First-principles data

GGA-PBEsol gives Si_Sn (next to 3 Ge and 1 Sn) in ordered Sn0.4Ge0.6 in Cm, No. 8 (1/12 substitution) a density of states within about 0.4 eV of the Fermi level of 0.105 states/eV per atom.
HSE gives LaMn2SiN in Cmcm (remark: not the ground state) a density of states within about 0.2 eV of the Fermi level of 0.289 states/eV per atom, a spin polarisation near the Fermi level of 10.20 % and a largest spin moment on one atom of 3.023 μB.